crystal	space group	theory	result
O2PbTl2	#166	HSE06 hybrid DFT	calculated band gap 0.62 eV
H2Na7O12P3	#31	r2SCAN meta-GGA	mass density 2.37 g cm⁻³; cohesive energy 4.55 eV/atom
Ho2O6TiZn	#11	DFT (PBEsol)	mass density 8.04 g cm⁻³
Zn2As2O7 (zinc pyroarsenate)	#12	a calculation of effective masses (r²SCAN on HSE06's structure, without spin-orbit coupling)	average effective mass of holes 1.61 m_e; electron effective mass for density of states calculations 0.31 m_e; smallest principal value of the conduction-band effective mass tensor 0.31 m_e; heaviest principal electron mass 0.33 m_e; energy separation to the next conduction band at the CBM 4.56 eV; hole density-of-states effective mass 2.24 m_e
Ac4BrSb3	#221	r²SCAN+rVV10	mass density 7.59 g cm⁻³; energy relative to the most stable decomposition products 20 meV per atom; cohesive energy 4.66 eV/atom; total density of states (TDOS) at EF 0.38 per eV per atom
HfS5SeZr	#6	HSE06+D3	formation enthalpy -1.40 eV/atom
Li2ZnGa	F-43m	DFT (PBEsol)	ω_log 18.8 meV; intrinsic London penetration depth 31 nm; ξ_clean 11128 nm; twice the first moment of the Eliashberg function α²F(ω) 233 meV²
HgNTi3	#221	r2SCAN meta-GGA	V/N 14.4 A^3/atom